According to RPBE//rev-vdW-DF2, the reaction Mo(acac)3(g) + 6 O3(g) → Mo(s) + 9 CO2(g) + 6 CO(g) + 21/2 H2(g) (acac: acetylacetonate) (remark: this method missed its lab check, putting depositions too far uphill) has a reaction energy from total electronic energies of -35.21 eV, a reaction free energy ΔG(T = 200 °C, pi = 1 bar for each gas) of -49.29 eV, a reaction free energy ΔG(T = 300 °C, pi = 1 bar for each gas) of -51.77 eV and a reaction free energy ΔG(T = 400 °C, pi = 1 bar for each gas) of -54.26 eV.
At the rev-vdW-DF2 level, the reaction 7/3 IrAl(s) + IrCl(CO)3(g) → Al2O3(s) + 1/3 AlCl3(s) + 10/3 Ir(s) + 3 C(s) (remark: this method missed its lab check, putting depositions too far uphill) shows a reaction energy from total electronic energies of -9.24 eV, a reaction free energy ΔG(T = 200 °C, pi = 1 bar for each gas) of -7.57 eV, a reaction free energy ΔG(T = 300 °C, pi = 1 bar for each gas) of -7.24 eV and a reaction free energy ΔG(T = 400 °C, pi = 1 bar for each gas) of -6.91 eV.
According to RPBE//rev-vdW-DF2, the reaction Ti(N(CH3)2)4(g) + 13 AlH(CH3)2(g) → Al3Ti(s) + 4 Al(N(CH3)2)(CH3)2(g) + 6 Al(CH3)3(g) + 13/2 H2(g) (remark: this method missed its lab check, putting depositions too far uphill) has a reaction energy from total electronic energies of -6.68 eV, a reaction free energy ΔG(T = 200 °C, pi = 1 bar for each gas) of -6.36 eV, a reaction free energy ΔG(T = 300 °C, pi = 1 bar for each gas) of -6.37 eV and a reaction free energy ΔG(T = 400 °C, pi = 1 bar for each gas) of -6.38 eV.
According to rev-vdW-DF2, the deposition of CoSi2(s) from Co(CO)4(g) and 2/3 Si3H8(g), releasing 4 CO(g) and 8/3 H2(g) (remark: this method missed its lab check, putting depositions too far uphill) has a reaction energy from total electronic energies of 0.46 eV, a reaction free energy ΔG(T = 200 °C, pi = 1 bar for each gas) of -2.56 eV, a reaction free energy ΔG(T = 300 °C, pi = 1 bar for each gas) of -3.13 eV and a reaction free energy ΔG(T = 400 °C, pi = 1 bar for each gas) of -3.69 eV.
According to RPBE//rev-vdW-DF2, the reaction TiCl4(g) + Si2Cl6(g) + 5 H2(g) → TiSi2(s) + 10 HCl(g) (remark: this method missed its lab check, putting depositions too far uphill) has a reaction energy from total electronic energies of 7.11 eV, a reaction free energy ΔG(T = 200 °C, pi = 1 bar for each gas) of 4.97 eV, a reaction free energy ΔG(T = 300 °C, pi = 1 bar for each gas) of 4.53 eV and a reaction free energy ΔG(T = 400 °C, pi = 1 bar for each gas) of 4.10 eV.
At the rev-vdW-DF2 level, the reaction Rh(MeCp)(chd)(g) + 9/4 (CH3)3CNH2(g) → Rh(s) + 75/8 C2H4(g) + 9/4 HCN(g) (chd: 1,3-cyclohexadiene) (remark: this method missed its lab check, putting depositions too far uphill) shows a reaction energy from total electronic energies of 10.37 eV, a reaction free energy ΔG(T = 200 °C, pi = 1 bar for each gas) of 2.79 eV, a reaction free energy ΔG(T = 300 °C, pi = 1 bar for each gas) of 1.39 eV and a reaction free energy ΔG(T = 400 °C, pi = 1 bar for each gas) of 0.01 eV.
At the rev-vdW-DF2 level, the reaction Ru(cod)(CO)3(g) + 8 NH3(g) → Ru(s) + 8 HCN(g) + 3 CO(g) + 14 H2(g) (cod: 1,5-cyclooctadiene) (remark: this method missed its lab check, putting depositions too far uphill) shows a reaction energy from total electronic energies of 20.06 eV, a reaction free energy ΔG(T = 200 °C, pi = 1 bar for each gas) of 6.11 eV, a reaction free energy ΔG(T = 300 °C, pi = 1 bar for each gas) of 3.92 eV and a reaction free energy ΔG(T = 400 °C, pi = 1 bar for each gas) of 1.69 eV.
At the optB88-vdW//rev-vdW-DF2 level, the reaction MoCl5(g) + Si2Cl6(g) + 11/2 H2(g) → MoSi2(s) + 11 HCl(g) (remark: this method missed its lab check, putting depositions too far uphill) shows a reaction energy from total electronic energies of 4.56 eV, a reaction free energy ΔG(T = 200 °C, pi = 1 bar for each gas) of 2.15 eV, a reaction free energy ΔG(T = 300 °C, pi = 1 bar for each gas) of 1.65 eV and a reaction free energy ΔG(T = 400 °C, pi = 1 bar for each gas) of 1.16 eV.
According to r2SCAN+rVV10//rev-vdW-DF2, the reaction [RuCl2(CO)3]2(g) + 5/2 Si2H6(g) → Ru2Si3(s) + 2 SiCl2(g) + 6 CO(g) + 15/2 H2(g) (remark: this method missed its lab check, putting depositions too far uphill) has a reaction energy from total electronic energies of 3.14 eV, a reaction free energy ΔG(T = 200 °C, pi = 1 bar for each gas) of -5.01 eV, a reaction free energy ΔG(T = 300 °C, pi = 1 bar for each gas) of -6.54 eV and a reaction free energy ΔG(T = 400 °C, pi = 1 bar for each gas) of -8.06 eV.
At the RPBE//rev-vdW-DF2 level, the reaction Co(Me-amd)2(g) + Al(N(CH3)2)3(g) → CoAl(s) + 3 CH3NCH2(g) + 2 CH3CN(g) + C2H4(g) + 2 HCN(g) + 9/2 H2(g) (Me-amd: N,N'-dimethylacetamidinate) (remark: this method missed its lab check, putting depositions too far uphill) shows a reaction energy from total electronic energies of 5.94 eV, a reaction free energy ΔG(T = 200 °C, pi = 1 bar for each gas) of -2.67 eV, a reaction free energy ΔG(T = 300 °C, pi = 1 bar for each gas) of -4.15 eV and a reaction free energy ΔG(T = 400 °C, pi = 1 bar for each gas) of -5.63 eV.
According to RPBE//rev-vdW-DF2, the reaction 6 Al(CH3CH(CH2)CH3)3(g) + Ru(dmbd)(CO)3(g) → RuAl6(s) + dmbd(g) + 9 CH3CH(CH3)CH3(g) + 9 CH3C(CH2)CH3(g) + 3 CO(g) (dmbd: 2,3-dimethylbutadiene) (remark: this method missed its lab check, putting depositions too far uphill) has a reaction energy from total electronic energies of -3.25 eV, a reaction free energy ΔG(T = 200 °C, pi = 1 bar for each gas) of -14.61 eV, a reaction free energy ΔG(T = 300 °C, pi = 1 bar for each gas) of -16.82 eV and a reaction free energy ΔG(T = 400 °C, pi = 1 bar for each gas) of -19.00 eV.
According to optB88-vdW//rev-vdW-DF2, the reaction 1/2 [ScCl3]2(g) + 3 [AlI3]2(g) + 6 H2(g) → Al3Sc(s) + 3 AlClI2(g) + 12 HI(g) (remark: this method missed its lab check, putting depositions too far uphill) has a reaction energy from total electronic energies of 15.28 eV, a reaction free energy ΔG(T = 200 °C, pi = 1 bar for each gas) of 10.75 eV, a reaction free energy ΔG(T = 300 °C, pi = 1 bar for each gas) of 9.92 eV and a reaction free energy ΔG(T = 400 °C, pi = 1 bar for each gas) of 9.10 eV.
At the optB88-vdW//rev-vdW-DF2 level, the reaction 5 NiAl(s) + Ni(PF3)4(g) → 4 AlF3(s) + 3 Ni2P(s) + AlP(s) (remark: this method missed its lab check, putting depositions too far uphill) shows a reaction energy from total electronic energies of -20.08 eV, a reaction free energy ΔG(T = 200 °C, pi = 1 bar for each gas) of -18.40 eV, a reaction free energy ΔG(T = 300 °C, pi = 1 bar for each gas) of -18.05 eV and a reaction free energy ΔG(T = 400 °C, pi = 1 bar for each gas) of -17.71 eV.
At the rev-vdW-DF2 level, the reaction TaCp(CO)4(g) + 3/2 [Al(N(CH3)2)3]2(g) → Al3Ta(s) + CpH(g) + 9 CH3NCH2(g) + 4 CO(g) + 4 H2(g) (remark: this method missed its lab check, putting depositions too far uphill) shows a reaction energy from total electronic energies of 18.65 eV, a reaction free energy ΔG(T = 200 °C, pi = 1 bar for each gas) of 5.38 eV, a reaction free energy ΔG(T = 300 °C, pi = 1 bar for each gas) of 3.00 eV and a reaction free energy ΔG(T = 400 °C, pi = 1 bar for each gas) of 0.63 eV.
At the r2SCAN+rVV10//rev-vdW-DF2 level, the reaction CoCp(CO)2(g) + 1/2 H2(g) → Co(s) + CpH(g) + 2 CO(g) (remark: this method missed its lab check, putting depositions too far uphill) shows a reaction energy from total electronic energies of 1.68 eV, a reaction free energy ΔG(T = 200 °C, pi = 1 bar for each gas) of 0.53 eV, a reaction free energy ΔG(T = 300 °C, pi = 1 bar for each gas) of 0.29 eV and a reaction free energy ΔG(T = 400 °C, pi = 1 bar for each gas) of 0.07 eV.
According to rev-vdW-DF2, the reaction 13 Al(CH3CH(CH2)CH3)3(g) + 3 TiCl4(g) → Ti3Al(s) + 12 Al(CH3CH(CH2)CH3)2Cl(g) + 15/2 CH3CH(CH3)CH3(g) + 15/2 CH3C(CH2)CH3(g) (remark: this method missed its lab check, putting depositions too far uphill) has a reaction energy from total electronic energies of -1.18 eV, a reaction free energy ΔG(T = 200 °C, pi = 1 bar for each gas) of -10.19 eV, a reaction free energy ΔG(T = 300 °C, pi = 1 bar for each gas) of -11.99 eV and a reaction free energy ΔG(T = 400 °C, pi = 1 bar for each gas) of -13.76 eV.